Calculated properties

In2Sb2Te5Se in Pm, no. 6 / rVV10 / density of states within about 0.4 eV of the Fermi energy: 0.257 states/eV per atom / maximum zone-centre vibrational frequency of the computational cell: 155.9 cm⁻¹ / mixing enthalpy with respect to R3m InSbTe3 and R3m InSbSe3: 0.262 meV/atom